First-principles data

the reaction MoCl5* + Si* → MoCl4* + SiCl* on Mo(321) precovered with 5.4 Si per nm², 1.11 nm² cell / rev-vdW-DF2 / Mo-Cl distance in the transition state (breaking bond) 2.53 Å / Cl-Si distance in the transition state (forming bond) 2.57 Å / magnitude of the transition state's imaginary frequency (rigid slab) 50 cm-1 / net Bader charge on the adsorbate in the transition state -1.55 e / zero-point correction to the forward barrier 0.00 eV